formula; method; interface separation energy [J/m^2]; shortest interatomic distance across the interface [angstrom]; Φ(film) − Φ(substrate) [eV]
Im-3m Na(100) on Fm-3m ZrB12(100); r2SCAN+rVV10; 1.38; 2.44; -2.21